Relaxed structures from a DFT study of an O vacancy holding one H in amorphous In2O3 (in cells of 150 atoms)

They can include metastable forms and reference structures, such as a clean host or a free molecule. Learned potentials proposed many of the starting structures, and made any amorphous part.

A periodic cell (60 In and 90 O atoms), relaxed in r2SCAN:
150
Lattice="12.582 0 0 0 12.582 0 0 0 12.582" pbc="T T T"
O 5.731 0.811 0.033
In 9.772 9.719 0.048
In 6.257 5.676 0.217
In 3.688 8.02 0.208
O 2.489 12.151 0.162
In 9.924 6.376 0.28
In 4.603 11.337 0.279
O 0.458 9.602 0.488
In 8.488 3.455 0.634
O 10.56 4.146 0.59
O 7.968 8.548 0.58
O 6.326 3.549 0.835
O 4.261 5.886 0.891
O 12.136 6.428 0.854
In 10.827 0.09 0.966
O 8.962 11.432 0.974
O 9.197 1.493 1.148
O 1.591 4.576 1.072
O 4.865 9.489 1.451
In 5.041 1.954 1.697
O 2.039 1.876 1.828
O 2.469 7.909 1.894
O 6.689 6.328 2.124
O 10.456 9.416 2.242
O 12.434 12.094 2.173
O 4.317 12.452 2.192
O 9.641 6.253 2.281
In 6.643 8.469 2.282
In 1.155 6.356 2.397
In 2.095 12.487 2.397
In 0.029 9.898 2.559
In 10.687 4.366 2.717
O 8.616 3.795 2.814
In 2.11 3.541 3.05
In 4.653 5.831 3.051
O 1.986 10.531 3.067
In 9.061 10.767 3.081
O 9.967 0.015 3.249
O 6.578 1.23 3.16
O 4.273 3.097 3.242
O 0.086 4.583 3.181
In 3.524 9.126 3.323
O 7.018 10.324 3.303
In 8.838 1.749 3.363
O 0.002 7.859 3.418
O 2.702 5.496 3.637
In 10.452 7.69 3.59
In 7.983 5.7 3.737
O 5.083 7.821 3.672
In 5.651 11.941 3.792
O 11.005 2.473 4.005
O 8.261 7.883 4.027
In 11.822 0.308 4.213
O 6.035 4.904 4.382
O 1.391 0.405 4.47
O 12.202 10.7 4.543
In 5.859 2.684 4.692
O 10.379 5.672 4.672
O 4.071 10.875 4.732
O 1.581 3.251 5.15
In 11.996 4.08 5.203
O 2.332 8.771 5.203
O 9.113 10.622 5.218
O 8.019 1.89 5.285
In 1.759 10.933 5.288
In 7.357 9.321 5.409
In 0.516 7.712 5.536
O 11.053 8.282 5.679
O 4.652 1.248 5.771
O 0.518 5.71 5.813
O 6.592 11.466 5.763
In 2.409 1.564 6.014
O 8.083 5.448 6.029
O 10.739 0.05 6.127
In 10.959 10.379 6.284
In 8.461 12.48 6.348
In 5.928 5.647 6.397
In 9.698 6.782 6.444
O 5.776 8.082 6.445
In 2.221 4.779 6.485
O 3.853 5.974 6.642
O 6.259 3.476 6.705
In 8.495 3.45 6.739
In 4.649 11.55 6.698
O 10.802 3.611 6.892
In 3.532 8.049 6.862
O 2.646 12.283 6.881
O 8.5 8.418 6.999
O 0.447 10.775 7.043
O 1.33 7.739 7.548
In 11.149 1.547 7.551
O 0.692 1.694 7.55
O 3.276 2.949 7.583
O 8.963 1.551 7.701
O 3.675 9.958 7.676
In 5.194 1.992 7.791
O 8.447 11.336 8.122
In 6.919 8.149 8.249
O 0.907 4.67 8.314
O 10.479 6.51 8.331
In 1.212 12.345 8.42
O 5.329 12.497 8.43
O 6.214 6.119 8.469
O 10.923 9.725 8.462
In 0.473 9.368 8.559
O 8.791 4.132 8.823
In 11.213 4.627 8.838
O 11.649 0.031 9.12
O 3.395 7.631 9.144
In 1.954 3.076 9.219
O 6.348 2.252 9.457
In 1.399 6.43 9.5
O 5.999 9.573 9.46
In 6.874 11.594 9.5
O 10.83 2.647 9.587
In 8.568 2.122 9.651
In 10.141 8.109 9.66
In 3.75 9.681 9.679
In 10.033 11.334 9.66
In 7.689 5.394 9.936
In 4.647 6.186 9.864
O 1.512 10.738 9.852
O 1.788 1.098 10.046
O 8.083 7.437 9.954
O 0.055 8.027 10.024
O 3.02 4.833 10.068
O 8.54 0.101 10.471
In 12.203 1.522 10.541
O 12.041 5.491 10.585
O 8.934 9.793 10.622
O 5.856 4.777 10.877
O 0.96 3.157 11.26
In 6.994 8.962 11.34
In 5.778 2.675 11.399
O 7.923 2.398 11.563
O 5.473 7.423 11.563
O 2.128 6.858 11.664
O 3.61 9.833 11.661
O 6.447 11.075 11.659
O 11.112 11.219 11.74
O 10.598 7.963 11.771
In 0.761 11.228 11.835
O 8.29 5.364 12.057
In 0.237 7.83 12.072
In 3.003 4.803 12.197
In 2.078 1.614 12.313
O 3.823 2.811 12.25
In 7.763 0.221 12.449
O 12.55 0.759 12.372
In 12.459 4.551 12.387

A periodic cell (60 In and 90 O atoms), relaxed in r2SCAN:
150
Lattice="12.582 0 0 0 12.582 0 0 0 12.582" pbc="T T T"
O 5.747 0.814 0.095
O 12.273 1.877 0.088
O 2.458 12.265 0.15
In 6.215 5.685 0.17
In 10.102 6.106 0.192
In 3.674 8.004 0.169
In 9.781 9.618 0.197
In 4.616 11.381 0.3
O 0.289 9.534 0.412
O 7.887 8.713 0.629
In 8.412 3.466 0.747
O 4.203 5.861 0.822
O 12.206 6.256 0.841
O 6.278 3.583 0.86
O 10.468 4.002 0.887
O 9.208 11.491 0.897
In 10.934 0.369 1.041
O 1.615 4.524 1.124
O 9.051 1.487 1.271
O 4.82 9.49 1.407
In 4.896 2.002 1.678
O 2.342 1.869 1.793
O 2.424 7.888 1.843
O 6.652 6.347 2.085
O 12.497 12.201 2.183
O 4.305 12.428 2.194
O 9.659 6.259 2.272
In 6.6 8.497 2.294
O 10.459 9.44 2.308
In 1.116 6.331 2.363
In 2.102 12.509 2.411
In 0.016 9.931 2.525
In 10.664 4.386 2.918
In 2.074 3.529 2.979
O 8.556 3.815 2.971
In 4.681 5.764 2.966
O 1.973 10.524 3.005
In 9.081 10.856 3.053
O 6.486 1.295 3.195
O 4.284 3.281 3.235
O 7.036 10.393 3.246
O 10 0.09 3.281
O 0.12 4.6 3.295
In 3.484 9.105 3.277
In 8.757 1.755 3.417
O 0.006 7.869 3.412
In 10.45 7.677 3.593
O 5.035 7.8 3.633
O 2.725 5.55 3.718
In 7.943 5.75 3.701
In 5.636 11.969 3.782
O 8.232 7.905 4
O 11.054 2.504 4.155
In 11.842 0.373 4.267
O 6.025 4.964 4.424
O 1.417 0.435 4.478
O 12.216 10.744 4.505
In 5.838 2.734 4.72
O 4.033 10.902 4.713
O 10.513 5.721 4.756
O 1.664 3.241 5.095
O 2.34 8.759 5.171
O 9.113 10.655 5.195
O 7.977 1.874 5.336
In 1.76 10.939 5.274
In 12.056 4.098 5.369
In 7.377 9.357 5.389
In 0.524 7.698 5.524
O 11.079 8.287 5.698
O 6.57 11.494 5.732
O 4.634 1.293 5.797
In 2.54 4.981 5.787
O 8.145 5.438 6.005
O 0.645 5.702 5.971
In 2.412 1.587 6.079
O 10.72 0.047 6.151
In 10.977 10.388 6.231
In 8.434 12.494 6.344
In 6.038 5.716 6.424
O 5.827 8.15 6.434
In 9.73 6.783 6.506
O 3.962 6.034 6.702
In 4.626 11.62 6.664
In 8.496 3.442 6.777
O 6.247 3.512 6.759
In 3.613 8.13 6.819
O 2.583 12.272 6.888
O 10.754 3.617 6.973
O 8.523 8.44 6.961
O 0.428 10.711 7.022
O 0.658 1.715 7.542
O 1.401 7.789 7.525
In 11.109 1.563 7.594
O 3.75 10.005 7.646
O 8.922 1.52 7.739
O 3.225 2.847 7.695
In 5.156 2.04 7.865
O 8.243 11.294 8.097
In 6.97 8.281 8.258
O 10.877 9.643 8.437
In 1.122 12.328 8.402
O 6.351 6.222 8.466
O 10.316 6.46 8.451
O 5.165 12.52 8.46
In 0.401 9.303 8.556
O 0.537 4.752 8.687
O 8.758 4.095 8.888
O 11.55 12.478 8.977
In 1.732 3.109 9.135
In 11.044 4.579 9.083
O 3.51 7.71 9.093
In 1.602 6.473 9.299
In 9.886 11.287 9.443
O 6.38 2.058 9.522
O 6.01 9.657 9.501
In 6.749 11.769 9.54
In 8.594 2.109 9.716
O 10.83 2.471 9.663
In 3.773 9.735 9.657
O 1.558 10.645 9.738
In 4.739 6.218 9.808
In 10.199 8.072 9.783
O 3.102 4.952 9.87
In 7.791 5.491 9.983
O 8.083 7.569 10.025
O -0.001 7.827 9.974
O 1.451 1.06 10.156
O 8.557 0.07 10.476
In 11.945 1.096 10.723
O 5.926 4.777 10.811
O 9.152 9.85 10.752
O 11.197 5.213 11.084
O 1.323 3.489 11.223
In 5.807 2.685 11.42
In 7.017 9.027 11.351
O 5.464 7.476 11.546
O 7.946 2.375 11.635
O 2.15 6.884 11.576
O 3.429 9.925 11.667
O 6.444 11.12 11.675
In 1.127 10.984 11.791
O 11.69 11.876 11.796
O 10.619 7.938 11.895
In 2.891 4.796 12.054
O 8.251 5.375 12.11
In 0.228 7.672 12.055
O 3.856 2.822 12.213
In 2.009 1.727 12.264
In 7.802 0.233 12.488
In 12.347 4.105 12.515

A periodic cell (1 H, 60 In and 89 O atoms, charge +1), relaxed in r2SCAN:
150
Lattice="12.582 0 0 0 12.582 0 0 0 12.582" pbc="T T T"
O 5.7 0.8 0.088
O 12.173 1.841 0.079
O 2.465 12.251 0.145
In 6.177 5.694 0.178
In 10.061 6.104 0.184
In 3.637 7.99 0.18
In 9.764 9.667 0.178
In 4.568 11.369 0.302
O 0.297 9.51 0.411
O 7.87 8.806 0.628
In 8.355 3.467 0.828
O 4.169 5.858 0.833
O 9.213 11.678 0.803
O 6.246 3.574 0.851
O 10.417 3.956 0.925
O 12.16 6.233 0.855
In 11.081 0.243 0.974
O 1.573 4.521 1.137
O 4.792 9.491 1.397
H 8.751 1.673 1.582
In 4.878 1.997 1.702
O 2.29 1.869 1.784
O 2.407 7.887 1.868
O 6.63 6.379 2.078
O 12.574 12.152 2.178
O 4.297 12.44 2.194
O 9.629 6.327 2.255
In 6.588 8.539 2.292
O 10.429 9.547 2.262
In 1.089 6.334 2.367
In 2.129 12.51 2.432
In 0.039 9.918 2.516
In 10.644 4.494 2.922
In 2.053 3.528 2.987
O 8.531 3.902 3.013
In 4.65 5.798 2.974
O 1.981 10.524 3.027
In 9.065 10.966 3.026
O 10.064 0.206 3.061
O 6.45 1.336 3.225
O 4.245 3.293 3.235
O 7.039 10.474 3.18
O 0.095 4.608 3.315
In 3.481 9.112 3.292
O 12.545 7.888 3.396
In 8.849 1.876 3.518
O 5.039 7.826 3.643
In 10.405 7.755 3.577
O 2.695 5.566 3.721
In 7.903 5.811 3.727
In 5.629 12.006 3.788
O 8.199 7.966 3.981
In 11.847 0.384 4.242
O 10.986 2.536 4.161
O 5.99 4.987 4.426
O 1.404 0.459 4.479
O 12.19 10.768 4.483
In 5.8 2.758 4.727
O 10.483 5.774 4.745
O 4.028 10.923 4.71
O 1.633 3.256 5.111
O 9.107 10.719 5.14
O 2.319 8.767 5.177
In 1.745 10.95 5.271
O 7.969 1.885 5.365
In 12.021 4.116 5.377
In 7.37 9.399 5.394
In 0.494 7.718 5.519
O 11.052 8.322 5.678
O 6.559 11.492 5.729
O 4.616 1.312 5.815
In 2.499 5.011 5.783
O 8.122 5.46 6.024
O 0.601 5.725 5.978
O 10.694 0.088 6.098
In 2.401 1.607 6.097
In 10.959 10.415 6.209
In 8.407 12.521 6.348
In 6.008 5.734 6.425
O 5.818 8.134 6.427
In 9.725 6.8 6.507
O 3.931 6.036 6.714
In 4.604 11.648 6.653
O 6.234 3.527 6.767
In 8.466 3.462 6.82
In 3.599 8.137 6.817
O 8.515 8.46 6.941
O 2.563 12.275 6.879
O 10.722 3.632 6.982
O 0.4 10.717 7.007
O 1.381 7.793 7.523
In 11.086 1.574 7.584
O 0.636 1.72 7.553
O 3.77 10.012 7.644
O 3.217 2.83 7.734
O 8.9 1.521 7.765
In 5.162 2.071 7.897
O 8.248 11.231 8.024
In 6.968 8.254 8.241
O 10.859 9.626 8.42
In 1.108 12.325 8.388
O 5.189 12.56 8.435
O 6.328 6.211 8.479
O 10.286 6.455 8.456
In 0.377 9.302 8.544
O 0.512 4.75 8.705
O 8.746 4.081 8.937
O 11.524 12.471 8.946
In 11.022 4.576 9.098
O 3.483 7.695 9.095
In 1.714 3.111 9.151
In 1.575 6.476 9.301
In 9.87 11.267 9.394
In 6.736 11.687 9.445
O 5.994 9.621 9.48
O 6.4 2.126 9.569
In 3.746 9.713 9.649
O 10.815 2.46 9.672
O 1.565 10.634 9.702
In 8.591 2.101 9.765
In 4.707 6.196 9.809
In 10.194 8.067 9.789
O 3.063 4.939 9.894
In 7.762 5.491 9.995
O 8.073 7.564 10.033
O 12.553 7.831 9.977
O 1.451 1.046 10.154
O 8.48 0.022 10.374
In 11.953 1.073 10.689
O 9.132 9.869 10.748
O 5.904 4.772 10.829
O 11.162 5.2 11.105
O 1.273 3.45 11.253
In 6.988 9 11.341
In 5.8 2.681 11.457
O 2.113 6.872 11.589
O 5.436 7.47 11.551
O 6.367 11.086 11.63
O 3.375 9.901 11.661
O 11.748 11.814 11.742
O 8.054 2.197 11.789
In 1.188 10.918 11.772
O 10.583 7.947 11.907
In 2.849 4.786 12.071
O 8.218 5.324 12.131
In 0.186 7.648 12.061
O 3.839 2.825 12.224
In 2.024 1.703 12.253
In 7.678 0.106 12.35
In 12.301 4.085 12.539

A periodic cell (1 H, 60 In and 89 O atoms, charge +1), relaxed in HSE06:
150
Lattice="12.582 0 0 0 12.582 0 0 0 12.582" pbc="T T T"
O 12.062 1.853 0.036
O 5.739 0.792 0.089
O 2.487 12.247 0.124
In 6.199 5.687 0.203
In 10.082 6.107 0.179
In 3.639 8 0.187
In 9.729 9.659 0.177
In 4.57 11.374 0.289
O 0.371 9.499 0.419
O 7.846 8.822 0.61
In 8.396 3.45 0.819
O 4.195 5.851 0.841
O 12.175 6.251 0.839
O 9.226 11.69 0.778
O 6.293 3.566 0.855
O 10.431 3.997 0.944
In 11.097 0.229 0.958
O 1.562 4.535 1.142
O 4.783 9.513 1.392
H 8.755 1.705 1.626
In 4.982 1.978 1.717
O 2.029 1.851 1.77
O 2.47 7.848 1.913
O 6.623 6.429 2.084
O 9.644 6.365 2.25
O 12.561 12.126 2.175
O 4.285 12.461 2.177
In 6.59 8.585 2.285
O 10.419 9.562 2.254
In 1.087 6.337 2.36
In 2.123 12.518 2.436
In 0.036 9.925 2.511
In 10.651 4.551 2.926
In 2.05 3.506 2.972
O 8.554 3.942 3.019
In 4.641 5.915 2.974
O 1.973 10.537 3.032
In 9.078 10.99 3.03
O 10.071 0.22 3.057
O 7.06 10.511 3.137
O 4.19 3.142 3.243
O 6.438 1.321 3.263
O 0.095 4.632 3.326
In 3.474 9.149 3.3
O 12.544 7.9 3.395
In 8.925 1.929 3.547
In 10.402 7.775 3.584
O 5.052 7.898 3.646
O 2.717 5.532 3.681
In 7.881 5.824 3.721
In 5.63 11.992 3.772
O 8.195 7.973 3.991
In 11.851 0.378 4.234
O 11.005 2.553 4.157
O 5.944 4.991 4.396
O 1.391 0.453 4.494
O 12.193 10.77 4.484
In 5.754 2.738 4.728
O 4.025 10.951 4.7
O 10.48 5.797 4.756
O 1.645 3.261 5.123
O 9.112 10.715 5.136
O 2.316 8.784 5.191
In 1.73 10.962 5.276
O 8.001 1.88 5.357
In 12.019 4.13 5.375
In 7.386 9.393 5.417
In 0.488 7.738 5.524
In 2.486 5.039 5.724
O 11.05 8.331 5.68
O 6.559 11.468 5.715
O 4.596 1.315 5.856
O 8.103 5.454 6.016
O 0.602 5.743 5.955
O 10.694 0.092 6.089
In 2.387 1.608 6.124
In 10.966 10.425 6.197
In 8.406 12.524 6.335
In 5.99 5.709 6.418
O 5.821 8.11 6.43
In 9.717 6.796 6.508
In 4.599 11.662 6.645
O 6.224 3.51 6.739
O 3.918 6.043 6.659
In 8.46 3.459 6.815
In 3.6 8.139 6.821
O 2.547 12.262 6.884
O 10.723 3.628 6.97
O 8.501 8.435 6.954
O 0.384 10.705 7.015
O 1.38 7.796 7.529
In 11.074 1.571 7.581
O 0.621 1.7 7.563
O 3.813 10.007 7.647
O 8.889 1.53 7.757
O 3.208 2.765 7.803
In 5.163 2.069 7.91
O 8.27 11.234 8
In 6.952 8.2 8.237
O 10.303 6.451 8.447
O 10.862 9.605 8.445
In 1.09 12.317 8.391
O 5.248 12.56 8.407
O 6.298 6.177 8.487
In 0.371 9.291 8.552
O 0.517 4.74 8.736
O 8.736 4.085 8.936
O 11.503 12.463 8.946
In 11.021 4.57 9.1
O 3.49 7.681 9.088
In 1.701 3.097 9.173
In 1.581 6.469 9.303
In 9.863 11.25 9.381
In 6.749 11.639 9.415
O 6.011 9.589 9.466
O 6.384 2.18 9.58
O 10.807 2.451 9.647
In 3.748 9.692 9.641
O 1.557 10.626 9.697
In 8.577 2.098 9.752
In 4.706 6.201 9.849
In 10.183 8.054 9.787
O 3.064 4.958 9.935
In 7.746 5.471 10.009
O 8.069 7.538 10.024
O 12.579 7.813 9.982
O 1.429 1.041 10.162
O 8.459 0.013 10.337
In 11.938 1.065 10.677
O 9.121 9.864 10.744
O 5.906 4.781 10.864
O 11.161 5.171 11.11
O 1.295 3.43 11.279
In 6.979 8.991 11.325
In 5.806 2.684 11.476
O 2.131 6.885 11.623
O 5.437 7.469 11.564
O 3.399 9.898 11.64
O 6.357 11.079 11.603
O 11.788 11.811 11.741
O 8.079 2.179 11.784
In 1.199 10.925 11.764
O 10.584 7.957 11.899
In 2.854 4.785 12.102
O 8.232 5.327 12.142
In 0.198 7.66 12.055
In 7.69 0.085 12.308
In 2.045 1.693 12.255
O 3.856 2.812 12.287
In 12.303 4.068 12.538

A periodic cell (60 In and 90 O atoms), relaxed in HSE06:
150
Lattice="12.582 0 0 0 12.582 0 0 0 12.582" pbc="T T T"
O 5.781 0.805 0.1
O 12.243 1.884 0.058
O 2.455 12.263 0.142
In 6.235 5.676 0.19
In 10.127 6.098 0.196
In 3.675 8.014 0.175
In 9.745 9.604 0.199
In 4.618 11.383 0.289
O 0.328 9.543 0.416
O 7.859 8.727 0.616
In 8.451 3.457 0.722
O 4.226 5.856 0.828
O 12.224 6.271 0.82
O 6.321 3.574 0.862
O 10.492 4.009 0.907
O 9.221 11.491 0.887
In 10.94 0.373 1.024
O 1.61 4.532 1.125
O 9.055 1.478 1.257
O 4.809 9.51 1.407
In 4.948 1.991 1.677
O 2.21 1.86 1.796
O 2.456 7.869 1.866
O 6.655 6.379 2.087
O 12.467 12.202 2.192
O 4.301 12.441 2.179
O 9.679 6.255 2.278
In 6.594 8.526 2.288
O 10.449 9.442 2.309
In 1.11 6.335 2.355
In 2.091 12.514 2.421
In 0.001 9.945 2.527
In 10.676 4.379 2.934
In 2.077 3.521 2.973
O 8.576 3.814 2.963
In 4.686 5.838 2.965
O 1.956 10.536 3.01
In 9.098 10.869 3.059
O 6.483 1.277 3.214
O 4.266 3.189 3.236
O 7.058 10.403 3.229
O 9.968 0.115 3.306
O 0.13 4.623 3.303
In 3.466 9.127 3.28
In 8.702 1.752 3.391
O 0.005 7.878 3.413
In 10.452 7.673 3.598
O 5.033 7.846 3.62
O 2.746 5.533 3.677
In 7.94 5.747 3.688
In 5.634 11.944 3.764
O 8.238 7.895 4.007
O 11.111 2.522 4.173
In 11.827 0.392 4.266
O 6.005 4.968 4.399
O 1.4 0.435 4.493
O 12.209 10.757 4.506
In 5.8 2.719 4.725
O 4.026 10.924 4.705
O 10.513 5.726 4.769
O 1.7 3.255 5.109
O 2.335 8.776 5.186
O 9.117 10.647 5.196
O 7.984 1.876 5.328
In 1.74 10.956 5.277
In 12.063 4.11 5.376
In 7.395 9.347 5.395
In 0.519 7.718 5.533
In 2.536 5.024 5.727
O 11.081 8.29 5.701
O 6.569 11.484 5.713
O 4.614 1.3 5.828
O 8.136 5.429 5.998
O 0.651 5.721 5.953
In 2.398 1.589 6.106
O 10.712 0.047 6.154
In 10.981 10.393 6.223
In 8.432 12.497 6.332
In 6.032 5.694 6.417
O 5.834 8.146 6.43
In 9.729 6.775 6.507
O 3.961 6.05 6.647
O 6.233 3.504 6.734
In 4.623 11.637 6.654
In 8.493 3.44 6.765
In 3.62 8.141 6.822
O 2.568 12.261 6.894
O 10.758 3.616 6.974
O 8.514 8.414 6.963
O 0.414 10.698 7.028
O 1.402 7.795 7.535
In 11.095 1.562 7.593
O 0.64 1.699 7.55
O 8.908 1.531 7.726
O 3.792 10.008 7.655
O 3.216 2.778 7.766
In 5.158 2.041 7.876
O 8.264 11.3 8.079
In 6.963 8.239 8.248
O 10.325 6.458 8.449
In 1.103 12.322 8.403
O 5.234 12.526 8.429
O 6.327 6.2 8.468
O 10.88 9.627 8.458
In 0.393 9.294 8.565
O 0.542 4.747 8.722
O 8.747 4.1 8.884
O 11.53 12.473 8.978
In 11.041 4.574 9.086
O 3.52 7.702 9.084
In 1.72 3.098 9.154
In 1.609 6.472 9.308
In 9.88 11.275 9.434
O 6.357 2.126 9.528
O 6.028 9.624 9.486
In 6.764 11.716 9.519
O 10.815 2.464 9.646
In 8.568 2.108 9.695
In 3.782 9.714 9.652
O 1.538 10.643 9.741
In 4.744 6.227 9.839
In 10.188 8.063 9.785
O 3.107 4.98 9.909
In 7.782 5.476 9.992
O 8.078 7.549 10.016
O 0.02 7.815 9.984
O 1.428 1.056 10.161
O 8.532 0.062 10.449
In 11.934 1.101 10.708
O 9.147 9.844 10.749
O 5.934 4.791 10.84
O 11.191 5.177 11.092
O 1.352 3.478 11.241
In 7.005 9.016 11.338
In 5.817 2.692 11.437
O 7.961 2.368 11.621
O 2.163 6.903 11.604
O 5.462 7.476 11.559
O 3.465 9.927 11.647
O 6.434 11.111 11.651
In 1.111 11.008 11.784
O 11.701 11.894 11.795
O 10.614 7.941 11.896
In 2.901 4.796 12.079
O 8.27 5.375 12.118
In 0.239 7.695 12.056
In 2.009 1.723 12.274
O 3.872 2.808 12.263
In 7.816 0.222 12.46
In 12.358 4.098 12.511

A periodic cell (1 H, 60 In and 89 O atoms, charge -1), relaxed in r2SCAN:
150
Lattice="12.582 0 0 0 12.582 0 0 0 12.582" pbc="T T T"
O 12.541 1.866 0.008
O 5.862 0.753 0.112
O 2.461 12.229 0.127
In 10.063 5.949 0.231
In 3.685 7.936 0.154
In 9.438 2.336 0.272
In 6.354 5.452 0.275
In 9.756 9.493 0.279
In 4.515 11.305 0.31
O 0.23 9.52 0.413
O 7.801 8.811 0.641
In 11.113 0.259 0.804
O 4.288 5.851 0.787
O 12.205 6.194 0.84
O 6.188 3.465 0.934
O 9.204 11.459 0.94
O 10.576 3.894 0.998
O 1.709 4.535 1.122
O 4.773 9.455 1.411
H 8.107 1.748 1.505
In 4.843 1.995 1.69
O 2.446 1.863 1.768
O 2.394 7.878 1.806
O 6.656 6.322 2.133
O 12.472 12.166 2.158
O 4.287 12.381 2.16
O 9.688 6.186 2.325
In 6.576 8.482 2.302
In 1.112 6.324 2.37
O 10.428 9.447 2.35
In 2.082 12.514 2.391
In 12.58 9.91 2.529
In 2.069 3.52 2.969
In 10.67 4.328 3.049
In 4.683 5.735 2.957
O 1.952 10.517 2.986
In 9.104 10.945 3.083
O 9.846 0.298 3.204
O 7.04 10.416 3.219
O 6.278 1.285 3.288
In 8.397 1.802 3.349
O 4.242 3.315 3.283
O 0.147 4.621 3.293
In 3.442 9.071 3.265
O 12.578 7.874 3.414
O 8.699 3.82 3.505
In 10.441 7.657 3.622
O 5.013 7.792 3.624
O 2.732 5.591 3.71
In 7.928 5.739 3.734
In 5.585 11.91 3.778
O 8.222 7.91 3.971
In 11.77 0.428 4.211
O 11.316 2.513 4.28
O 1.404 0.435 4.429
O 5.987 4.963 4.473
O 12.147 10.805 4.466
O 3.996 10.881 4.704
In 5.72 2.759 4.802
O 10.643 5.794 4.852
O 1.729 3.253 5.083
O 2.306 8.759 5.162
O 9.097 10.688 5.182
In 1.711 10.95 5.238
O 7.87 1.816 5.367
In 12.16 4.102 5.44
In 7.37 9.359 5.351
In 0.507 7.669 5.539
O 11.096 8.339 5.723
O 6.544 11.455 5.747
In 2.636 4.971 5.753
O 4.596 1.281 5.86
O 8.151 5.494 6.019
O 0.75 5.696 6.009
O 10.681 0.054 6.122
In 2.392 1.578 6.064
In 10.957 10.423 6.234
In 8.412 12.51 6.336
O 5.825 8.152 6.4
In 6.051 5.736 6.455
In 9.761 6.804 6.549
In 8.508 3.464 6.688
O 3.982 6.058 6.721
In 4.593 11.629 6.651
O 6.231 3.523 6.812
In 3.595 8.138 6.809
O 2.545 12.251 6.843
O 8.538 8.476 6.909
O 10.756 3.645 6.974
O 0.394 10.71 6.997
In 11.101 1.583 7.54
O 0.648 1.728 7.486
O 1.379 7.807 7.535
O 3.747 10.006 7.631
O 8.92 1.55 7.711
O 3.23 2.875 7.667
In 5.144 2.06 7.934
O 8.278 11.354 8.133
In 6.975 8.306 8.201
In 1.113 12.334 8.365
O 6.367 6.245 8.482
O 10.377 6.499 8.486
O 10.859 9.677 8.493
O 5.096 12.535 8.457
In 0.378 9.313 8.552
O 0.515 4.779 8.709
O 8.745 4.155 8.796
O 11.536 12.509 8.932
In 1.769 3.17 9.114
In 11.02 4.577 9.088
O 3.505 7.705 9.071
In 1.613 6.488 9.312
O 6.008 9.689 9.428
In 9.898 11.329 9.515
In 6.705 11.79 9.478
O 6.389 1.961 9.602
O 10.824 2.466 9.637
In 3.791 9.707 9.644
In 8.569 2.159 9.656
O 1.593 10.65 9.671
O 3.136 4.97 9.823
In 4.769 6.233 9.826
In 10.207 8.099 9.83
O 8.1 7.661 9.906
In 7.809 5.498 10.008
O 0.005 7.856 10.008
O 1.52 1.103 10.058
O 8.435 0.124 10.54
In 12.034 1.139 10.65
O 5.929 4.767 10.838
O 9.169 9.92 10.861
O 11.148 5.06 11.143
O 1.406 3.543 11.19
In 7.003 8.916 11.305
In 5.973 2.677 11.53
O 8.143 3.016 11.472
O 5.391 7.535 11.465
O 2.132 6.839 11.574
O 6.278 10.971 11.628
O 11.843 11.829 11.623
O 3.328 9.871 11.654
In 1.204 10.873 11.745
O 10.595 7.848 11.93
In 2.996 4.758 12.026
O 8.191 5.886 12.013
O 3.914 2.749 12.12
In 0.211 7.64 12.083
In 2.099 1.705 12.185
In 12.47 4.114 12.543
In 7.656 12.321 12.469
